First-principles data

Sn<sub>2</sub>SiGe<sub>3</sub> (space group Cm, #8) | PET-OMAD-S (machine-learned potential) | bulk modulus 57 GPa
HgCdMgTe<sub>3</sub> (space group Imm2, #44) | DFT-PBEsol | bulk modulus 40 GPa
Al<sub>3</sub>InSc<sub>2</sub>N<sub>6</sub> (space group P3m1, #156) | DFT-PBE | bulk modulus 156 GPa
RuAl<sub>3</sub>La<sub>2</sub> (space group R-3m, #166) | PET-OMat-S (machine-learned potential) | bulk modulus 76 GPa
Co<sub>4</sub>W<sub>4</sub>B<sub>2</sub>AsP (space group Pm, #6) | MACE-MPA-0 (machine-learned potential) | bulk modulus 317 GPa
InGaSeTe (space group R3m) | MACE-MPA-0+D3(BJ) (machine-learned potential) | bulk modulus 27 GPa
Si<sub>3</sub>As<sub>4</sub> (space group P-43m, #215) | PET-OMAD-S (machine-learned potential) | bulk modulus 61 GPa
TaNb3P2N2 (space group Pm) | PET-OMat-S (machine-learned potential) | bulk modulus 210 GPa
SnTiHf<sub>4</sub>Si<sub>2</sub>O<sub>16</sub> (space group P-4m2, #115) | MACE-MPA-0 (machine-learned potential) | bulk modulus 202 GPa
RuIr<sub>3</sub>Se<sub>8</sub> (space group R-3, #148) | MACE-MPA-0 (machine-learned potential) | bulk modulus 158 GPa
face-centered cubic Pt | DFT-r2SCAN | bulk modulus 274 GPa [experiment: bulk modulus = 278 GPa (compressibility)]
Cd<sub>6</sub>S<sub>3</sub>TeSe<sub>2</sub> (space group P31m, #157) | Stillinger-Weber (force field) | bulk modulus 55 GPa